First-principles data

Formula, Symmetry, System, Functional, Remark, Result
interstitial oxygen near the interface between amorphous Al2O3 and the underlying amorphous SiO2, -, "5.5 Å into the amorphous Al2O3 from interface 2, bonded to 1 O at charge +2, bonded to 2 Al at charge -2", HISS, one site in one model; includes a wider rearrangement of the stack; not converged with the cell's size; an unsure charge correction; the same calculation in HSE06 missed its lab check, "effective electron correlation energy, U_eff, of the defect in charge state +1 1.45 eV"
P at the Cu(111)/Ti(0001) coincidence interface, -, "one solute atom per 0.66 nm², matched at 4:3 surface cells, rotated by 30°, Ti strained by -0.6% and -0.6%", RPBE, "the same calculation in r2SCAN missed its lab check; an idealized interface, with no sites tried inside the Ti; the conductor would break within itself first", "Rice-Wang ΔW_sep per solute, solute retained on the cleaved Cu surface (< 0 embrittling) -0.14 eV"
the reaction Ni(PF3)3* → Ni(PF3)2* + PF3* on Al-terminated Ni2Al3(10-11), -, -, optB88-vdW//rev-vdW-DF2, the same calculation in rev-vdW-DF2 missed its lab check; no saddle was found on the path, energy of the highest point on the proposed path relative to the adsorbed reactant 0.05 eV
4H-carborundum, No. 186, "phosphorus–titanium defect pair (P_C–Ti_Si), on the quasi-cubic site of C and the quasi-cubic site of Si, net spin 0 μB at charge +1 and 1 μB at charge 0", DD-r2SCAN, such values missed their lab check, full width at half maximum of the emission band at 0 K for electron capture at charge +1 0.39 eV; 0 K emission peak width (FWHM) for capture of a VBM hole by the 0 charge state 0.39 eV